Calculations on an O atom (bonded to 2 In, 1 Ga and 1 Zn; 3.19 Å from the defect) at interstitial H (charge +1; as a hydroxyl; nearest metals Zn at 2.3 Å, Ga at 2.4 Å, Zn at 2.4 Å, In at 2.6 Å and Zn at 2.7 Å) in melt-quenched amorphous InGaZnO4 (quench rate 3 K/ps) with HSE06 on r2SCAN geometries (remark: such values missed their lab check; a learned potential made the glass) yield a quadrupole coupling C_Q of ¹⁷O of -3.06 MHz.